First-principles data

Calculations on F-covered Rh(111) at a coverage of 4.0 F atoms/nm², starting from the clean surface (in-plane supercell area: 0.75 nm2) with RPBE//r2SCAN+rVV10 (remark: r2SCAN+rVV10 missed its lab check on level shifts; r2SCAN+rVV10's magnetism here may be an artefact) yield a work function (WF) of 5.58 eV and a change in surface work function compared with the surface before modification of 0.59 eV.